DFT results

r²SCAN run on low-density amorphous InGaZnO4 (5.24 g/cm³), In atom (bonded to 6 O; to 5 O without the defect; 2.45 Å from the defect) at interstitial H (charge +1; as a hydroxyl; nearest metals In at 2.4 Å, In at 2.6 Å, Ga at 2.9 Å, Ga at 3.0 Å and Zn at 3.2 Å) (remark: such values missed their lab check, which had only other elements; a learned potential made the glass) finished: quadrupole coupling constant C_Q of ¹¹⁵In = 211 MHz, EFG asymmetry parameter η = 0.59